Calculated properties

In substituting for Si (site 2 of 3) in Ge3Si3N8 (Pm) (1 in 6) was studied in PBEsol (remark: doubtful: the moment doesn't fit the electron count, so bands are partly filled on this k-mesh), where its net spin magnetic moment per cell equals 0.668 μB and its largest atomic spin magnetic moment equals 0.139 μB. A neutral V_Al center (site 1 of 6) in Al₆PAs₃Sb₂ (Pmm2) (supercell size: 24 atoms) was studied in SCAN (remark: doubtful), where its net spin magnetic moment per cell equals 0.259 μB and its largest atomic spin magnetic moment equals 0.029 μB. An In_Si center (site 3 of 3) in SnSiGe₂ (P3m1) (1/9 substitution) was studied in PBE (remark: doubtful), where its net spin magnetic moment per cell equals 0.493 μB and its largest atomic spin magnetic moment equals 0.019 μB. A neutral Alᵢ center in Ga₂AlAs₃ (P4̄m2) (supercell size: 24 atoms) was studied in PBEsol (remark: doubtful), where its net spin magnetic moment per cell equals 0.102 μB and its largest atomic spin magnetic moment equals 0.027 μB. Within optB88-vdW, an Y_Sr center (site 1 of 2) in Ba₂Sr₂MoRuO₈ (C2) (1/6 substitution) is found to have a net spin magnetic moment per cell of 1 μB and a largest atomic spin magnetic moment of 0.461 μB. Within PBE+D3(BJ), a neutral V_Mo center (site 2 of 2) in W₂Mo₂SSe₇ (P3m1) (supercell size: 36 atoms) (remark: doubtful: the moment doesn't fit the electron count, so bands are partly filled on this k-mesh) is found to have a net spin magnetic moment per cell of 0.751 μB and a largest atomic spin magnetic moment of 0.133 μB. A Pb_Ga center in In₂GaP₂Sb (P3m1) (1/4 substitution) was studied in PBE+D3 (remark: doubtful), where its net spin magnetic moment per cell equals 0.407 μB and its largest atomic spin magnetic moment equals 0.092 μB. Within PBE, a B_Si center in GeSiN₂O (P2₁) (x_B = 16.7%) is found to have a net spin magnetic moment per cell of 1 μB and a largest atomic spin magnetic moment of 0.253 μB. A neutral In_P center in AlIn₃P₄ (P4̄3m) (supercell size: 32 atoms) was studied in PBE+D3(BJ) (remark: doubtful: the moment doesn't fit the electron count, so bands are partly filled on this k-mesh), where its net spin magnetic moment per cell equals 0.904 μB and its largest atomic spin magnetic moment equals 0.229 μB. A neutral V_Ge center (site 5 of 5) in Ge₅SiN₈ (Pm) (supercell size: 28 atoms) was studied in PBEsol, where its net spin magnetic moment per cell equals 4 μB. A neutral Fᵢ center in alpha-CsCl (supercell size: 32 atoms) was studied in PW91, where its net spin magnetic moment per cell equals 1 μB and its largest atomic spin magnetic moment equals 0.340 μB. Within PBE, a neutral V_Mo center in a sheet of MoTe₂ (supercell size: 36 atoms) (remark: doubtful: the moment doesn't fit the electron count, so bands are partly filled on this k-mesh) is found to have a net spin magnetic moment per cell of 0.501 μB and a largest atomic spin magnetic moment of 0.045 μB. Within PBEsol, N substituting for O (site 2 of 4) in Ba3Hf2SnO9 (P4/mmm) (11.1% N) is found to have a net spin magnetic moment per cell of 1 μB and a largest atomic spin magnetic moment of 0.515 μB. Within PBEsol, a neutral Nᵢ center in Sc₃In₂N₅ (C2/m) (supercell size: 30 atoms) is found to have a net spin magnetic moment per cell of 1 μB and a largest atomic spin magnetic moment of 0.237 μB. A N_O center in ZrO₂ (P4₂/nmc) (x_N = 25%) was studied in PBE, where its net spin magnetic moment per cell equals 1 μB and its largest atomic spin magnetic moment equals 0.525 μB. Within HSE06, a neutral V_N center (next to 3 In, 1 Sc and 2 Y) in YSc₂In₂N₅ (C2/m) (supercell size: 30 atoms) (remark: doubtful) is found to have a net spin magnetic moment per cell of 1 μB. A Cu_Zn center in CdHgZnS₃ (P3m1) (+2% biaxial strain in the (0001) plane (indexed on the ordered cell), 1 in 4) was studied in optB88-vdW (remark: doubtful), where its net spin magnetic moment per cell equals 0.446 μB and its largest atomic spin magnetic moment equals 0.144 μB. A neutral V_Y center (site 2 of 2) in Y₂TaNbO₈ (C2) (supercell size: 24 atoms) was studied in r²SCAN, where its net spin magnetic moment per cell equals 3 μB and its largest atomic spin magnetic moment equals 0.597 μB. Within HSE06, As substituting for Te (6-fold site) in a sheet of Sc2Te3 (8.33% As) (remark: doubtful) is found to have a net spin magnetic moment per cell of 0.000 μB and a largest atomic spin magnetic moment of 0.000 μB. Sb substituting for S in S (P3221) (1 in 27) was studied in r²SCAN, where its net spin magnetic moment per cell equals 1 μB and its largest atomic spin magnetic moment equals 0.338 μB. A F_O center in Ba₃BAsO₃ (P6₃/mmc) (x_F = 16.7%) was studied in HSE06+D3(BJ)-ATM (remark: doubtful), where its net spin magnetic moment per cell equals 0.337 μB and its largest atomic spin magnetic moment equals 0.015 μB. Within PBEsol, a Br_O center (site 3 of 5) in Zn₂VAsO₇ (Cm) (1/21 substitution) is found to have a net spin magnetic moment per cell of 0.999 μB. Within RPBE, a Cu_Fe center in L12 Ni₃Fe (1/8 substitution) (remark: doubtful) is found to have a net spin magnetic moment per cell of 35.62 μB. Bi substituting for Sn in SnSi5C6 (R3) (1 in 4) was studied in PBEsol (remark: doubtful: the moment doesn't fit the electron count, so bands are partly filled on this k-mesh), where its net spin magnetic moment per cell equals 0.776 μB and its largest atomic spin magnetic moment equals 0.084 μB.